Computed values

* gas-phase reaction W(C6H6)2 → W(C6H6) + C6H6: PBE0-D3(BJ) (remark: not checked against measurements; a ground state's spin is unsure) BDE at 298 K 387.9 kJ/mol, reaction entropy at a temperature of 298 K and a pressure of 1 bar 195 J/(mol K)
* gas-phase reaction LaEtCl2 → LaCl2 + Et: r2SCAN-D4//PBE0-D3(BJ) (remark: not checked against measurements) BDE at 298 K 251.4 kJ/mol
* gas-phase reaction Cu(OEt) → Cu + OEt: ωB97M-V//PBE0-D3(BJ) (remark: not checked against measurements) BDE at 298 K 246.9 kJ/mol, free energy change ΔG for the reaction at 298 K, 1 bar 209 kJ/mol, free energy change ΔG for the reaction at 500 K, 1 bar 183 kJ/mol, free energy change ΔG for the reaction at 700 K, 1 bar 156 kJ/mol
* the gas-phase reaction HfCp2(NEtMe)2 → HfCp2(NEtMe) + NEtMe: ωB97M(2)//PBE0-D3(BJ) (remark: not checked against measurements) BDE at 298 K 323.9 kJ/mol
* gas-phase reaction Ir(C5Me5)(C2H4)2 → Ir(C2H4)2 + C5Me5: PBE0-D3(BJ) (remark: not checked against measurements) BDE at 298 K 351.1 kJ/mol, reaction entropy at a temperature of 298 K and a pressure of 1 bar 220 J/(mol K)
* gas-phase reaction Te(NMe2) → Te + NMe2: r2SCAN-D4//PBE0-D3(BJ) (remark: not checked against measurements; spin-orbit coupling is treated only roughly) BDE at 298 K 177.4 kJ/mol
* gas-phase reaction AsMe2(NH2) → AsMe2 + NH2: PBE0-D3(BJ) (remark: not checked against measurements) BDE at 298 K 281.5 kJ/mol, reaction entropy at a temperature of 298 K and a pressure of 1 bar 157 J/(mol K)
* the gas-phase reaction Ti(OMe)4(CO) → Ti(OMe)4 + CO: r2SCAN-D4//PBE0-D3(BJ) (remark: not checked against measurements; a ligand is only loosely held) BDE at 298 K 6.6 kJ/mol
* gas-phase reaction BH2Me → BHMe + H: ωB97M-V//PBE0-D3(BJ) (remark: not checked against measurements) BDE at 298 K 439.8 kJ/mol, free energy change ΔG for the reaction at 298 K, 1 bar 405 kJ/mol, free energy change ΔG for the reaction at 500 K, 1 bar 381 kJ/mol, free energy change ΔG for the reaction at 700 K, 1 bar 356 kJ/mol
* the gas-phase reaction La(SMe)3 → La(SMe)2 + SMe: PBE0-D3(BJ) (remark: not checked against measurements) BDE at 298 K 372.0 kJ/mol, reaction entropy at a temperature of 298 K and a pressure of 1 bar 181 J/(mol K)
* the gas-phase reaction GeMe(NH2)3 → GeMe(NH2)2 + NH2: r2SCAN-D4//PBE0-D3(BJ) (remark: not checked against measurements) BDE at 298 K 339.6 kJ/mol
* gas-phase reaction ZrCl(NH2)3 → Zr(NH2)3 + Cl: ωB97M(2)//PBE0-D3(BJ) (remark: not checked against measurements) BDE at 298 K 507.8 kJ/mol